DFT results

rev-vdW-DF2 predicts that the reaction HCOOH* → CHOH* + O* on Mo(110) precovered with 6.2 O per nm² (1.12 nm² cell) (remark: the barrier may be too high, as the path starts above the reactants' lowest state) has a d(O–C) at the transition state for the bond being cleaved of 1.73 angstrom, a magnitude of the imaginary frequency at the transition state in the rigid-slab approximation of 233 cm-1, a q_Bader(ads) at the TS of -0.84 e and a zero-point energy correction to the forward activation energy of -0.03 eV.